{"formula": "zirconium(IV) sulfide", "case": "2D sheet, uniaxial strain of -0.75% parallel to the shortest primitive vector", "xc": "GFN1-xTB (tight binding)", "remark": "without LO-TO splitting", "highest-frequency Γ mode without LO–TO splitting [cm⁻¹]": 285}
{"formula": "CdGeAs4P2", "sg": "P-6m2", "xc": "DFT (PBEsol)", "formation enthalpy [eV atom⁻¹]": 0.13}